DFT results

formula & symmetry & system & theory & result \\
\hline
BaMn2As2O & P4/mmm & spins parallel & r²SCAN & density of states within about 0.4 eV of the Fermi level 0.401 states/eV per atom; spin polarisation near the Fermi level 11.35 %; largest spin moment on one atom 3.631 μB \\
Sc₈AsPS₄ & Amm2 & - & vdW-DF-C09 & density of states within about 0.4 eV of the Fermi level 0.601 states/eV per atom \\
Fe₃CoPd₂Ni₆ & P4mm & +1.5% equibiaxial strain in (110), other strain components zero & r²SCAN & density of states within about 0.4 eV of the Fermi level 0.627 states/eV per atom; spin polarisation near the Fermi level -48.50 %; largest spin moment on one atom 3.337 μB; energy relative to the unstrained cell 7.350 meV/atom; mean in-plane stress, positive in tension 6.464 GPa \\
CoPtNi₄Al₈ & P2/m & - & r²SCAN & density of states within about 0.4 eV of the Fermi level 0.268 states/eV per atom \\
BaAgNiAl₅ & C2/m & uniaxial [010] strain of +1.5% & optPBE-vdW & density of states within about 0.4 eV of the Fermi level 0.328 states/eV per atom \\
In₃B₅N₅As₃ & P3m1 & - & OFR2 & density of states within about 0.4 eV of the Fermi level 0.317 states/eV per atom \\
Hf2MnPt9 & P4/mmm & spins alternating (001) planes & r²SCAN & density of states within about 0.4 eV of the Fermi level 0.474 states/eV per atom; largest spin moment on one atom 4.155 μB \\
MgCu₅S₃Te₃ & P3m1 & - & v2-sregTM & density of states within about 0.4 eV of the Fermi level 0.706 states/eV per atom \\
TaPt₃Se₈ & C2/m & uniaxial [001] strain of +1.6% & rVV10 & density of states within about 0.4 eV of the Fermi level 0.354 states/eV per atom; energy relative to the unstrained cell 1.563 meV/atom; uniaxial stress, positive in tension 1.296 GPa \\
Sc₆Zn₆SnPb₂ & C2/m & pressure: 3 GPa & LDA & density of states within about 0.4 eV of the Fermi level 0.739 states/eV per atom \\
FeCo3 & Pmmn & at 7.5 GPa & BEEF-vdW & density of states within about 0.4 eV of the Fermi level 1.449 states/eV per atom; spin polarisation near the Fermi level -3.44 %; largest spin moment on one atom 2.357 μB \\
VCd₁₂ & Im3̄ & - & r²SCAN & density of states within about 0.4 eV of the Fermi level 0.427 states/eV per atom; spin polarisation near the Fermi level 12.37 %; largest spin moment on one atom 2.576 μB \\